Simulation summary

With r2SCAN+rVV10, we obtain for RuO4 adsorbed on a full inhibitor layer of acetic acid (bound by AcOH + OH* → C2H3O2* + H2O; 0.7 per nm²) on methylated amorphous SiO2 as a model for SiOCH, with 2.8 Si–CH3 nm⁻² and 1.4 OH nm⁻² (1.45 nm² cell) (remark: one patch of a glass that a learned potential made; the slab may have a lower form) a shortest distance from the molecule's O to an inhibitor's C of 2.86 Å, a height of the precursor's Ru above the undisturbed layer's top heavy atom of -2.3 Å and a net Bader charge of the adsorbed molecule of -0.04 e.
With LAK on r2SCAN geometries, we obtain for a Zn atom (bonded to 4 O; 1.80 Å from the defect) at an O vacancy (charge +2; the missing O was bonded to 2 Ga and 1 Zn; nearest metals Zn at 1.8 Å, Ga at 2.2 Å, Ga at 2.3 Å, Zn at 2.9 Å and Zn at 3.4 Å) in amorphous InGaZnO4 (remark: such values missed their lab check; a learned potential made the glass) a quadrupole coupling C_Q of ⁶⁷Zn of -17.1 MHz.